Ag3 Hg5 Sc2 Y2 (P1, triclinic) by PBEsol (remark: doubtful: the cell and its end members may not have kept one structure) -> alloy formation enthalpy from the C2/m parent compounds YScAg₄ and YScHg₄ 3.261 meV atom⁻¹
Ag1 Hg3 Sc1 Y1 (P1, triclinic) by GAM (remark: doubtful: it includes the strain energy of another functional's geometry) -> alloy formation enthalpy from the C2/m parent compounds YScAg₄ and YScHg₄ 62.89 meV atom⁻¹